Calculations on thermal ALD of Ni2Si on Ni-terminated δ-Ni2Si(100) (axes b < a < c) from Ni(Me-amd)2, then SiH2I2 (doses: 10 Pa for 2 s then 100 Pa for 10 s, with 5 s purges, Me-amd: N,N'-dimethylacetamidinate) with a mean-field microkinetic model on r2SCAN+rVV10//rev-vdW-DF2 (worse than guessing on published processes) (remark: this model missed its lab check; growth from the precursor alone may be false; the precursor already loosens a ligand as it lands; the model has no sink for the precursor's carbon, so any that stays limits growth; some by-products' volatility is assumed; saturation is unsure, as dense layers rebuild the surface; unlimited, CVD-like growth from an endless supply of gas, off the film's composition, with solid C favoured; the outcome rests on a by-product's vapour pressure, which is very unsure) yield a net Ni GPC at 300 °C of 130000 atoms/nm², a net Si GPC at 300 °C of 260000 atoms/nm², a net Ni GPC at 400 °C of 130000 atoms/nm² and a net Si GPC at 400 °C of 270000 atoms/nm². With a mean-field microkinetic model on r2SCAN+rVV10//rev-vdW-DF2 (worse than guessing on published processes), we obtain for thermal ALD of NiSi2 on Si-terminated NiSi2(111) from NiCp(NO), then Si2Cl6, then H2 (doses: 10 Pa for 2 s then 100 Pa for 10 s then 100 Pa for 10 s, with 5 s purges) (remark: this model missed its lab check; growth from the precursor alone may be false; the model has no sink for the precursor's carbon, so any that stays limits growth; some by-products' volatility is assumed; saturation is unsure, as dense layers rebuild the surface; no growth of NiSi2, with solid SiO2 favoured; that may be false, as this functional puts deposition too far uphill; not yet steady) a net Ni GPC at 300 °C of 0.022 atoms/nm² and a net Si GPC at 300 °C of 0.00 atoms/nm². With a mean-field microkinetic model on optB88-vdW//rev-vdW-DF2 (worse than guessing on published processes), we obtain for thermal ALD of NiSi on Ni/Si-terminated NiSi(111) from NiCp2, then SiH4 (doses: 10 Pa for 2 s then 100 Pa for 10 s, with 5 s purges) (remark: this model missed its lab check; the model has no sink for the precursor's carbon, so any that stays limits growth; no growth of NiSi, with solid SiC favoured; that may be false, as this functional puts deposition too far uphill) a net Ni GPC at 200 °C of 0.00 atoms/nm², a net Si GPC at 200 °C of 0.00 atoms/nm², a net Ni GPC at 400 °C of 0.00 atoms/nm² and a net Si GPC at 400 °C of 0.00 atoms/nm².